{"formula": "a Si vacancy near the interface of SiO2 on 4H-SiC(1-100)", "case": "1.1 Å into the 4H-SiC from interface 2, at a site bonded to 3 C + 1 O", "xc": "TASK", "remark": "one site in one model; one charge is only metastable; includes a wider rearrangement of the stack; its rebonding leaves an atom further out short of a bond; not converged with the cell's size; the same calculation in HSE06 missed its lab check", "position of the -3/-4 charge transition level relative to the valence-band maximum of 4H-SiC [eV]": 3.57}